Q: What does HSE03 give for CaGeP2Sn in R3m?
A: The median energy of the optical transitions is 2.864 eV.